Simulation summary

Formula  Space group  Theory  Result
tetragonal LaPtGa2Al4  P4/mmm  r²SCAN  mean interband ε2 from 800 to 2500 nm 32
rhombohedral Ba2Pd6AuBi  R-3  r²SCAN  volume 23.3 Å³ per atom
tetragonal Sc5IrGa2  I4/mcm  r²SCAN  mean Bader basin volume (Sc) 12.9 Å³; mean Bader basin volume (Ir) 42.2 Å³; mean Bader basin volume (Ga) 27.3 Å³
tetragonal EuMg2H6  P4/mmm  HSE06  calculated band gap 1.53 eV
orthorhombic RbCdAuSe2  Cmme  r2SCAN+rVV10  distance to the next valence band 0.13 eV
tetragonal KF4  P4/mbm  r²SCAN  nearest neighbours (F–F) 1.40 Å; nearest neighbours (K–F) 2.73 Å
orthorhombic FeRuIr2  Pmmm  r²SCAN  formation energy -0.07 eV per atom
SnGe2F6  C2/c  r2SCAN+rVV10 shifted to the HSE06 gap  refractive index at 589 nm (at 64° from a) 1.80; refractive index at 589 nm (along b) 1.81; refractive index at 589 nm (at 21° from c) 1.84
monoclinic ordered NiGe0.25Si0.75  Pm  r²SCAN  states at the Fermi level 0.26 per eV per atom
rhombohedral Ra2AcBiO6  R-3  r²SCAN  nearest neighbours (Bi–O) 2.12 Å; nearest neighbours (Ac–O) 2.44 Å; nearest neighbours (Ra–O) 2.85 Å
cubic Ba2CaBiO6  Fm-3m  r²SCAN  electrons per atom (filled shells, O 2p) 5.1; band centre from the Fermi level (filled shells, O 2p) -1.36 eV
Li2ZrCl6  P-31c  r2SCAN+rVV10  field gradient Vzz (Zr) 1.34 ×10²¹ V/m²; field gradient's asymmetry (Zr) 0.00; quadrupole coupling size (Zr) 5.69 MHz; highest NQR line (Zr) 1.71 MHz; field gradient Vzz (Cl) 4.13 ×10²¹ V/m²; field gradient's asymmetry (Cl) 0.12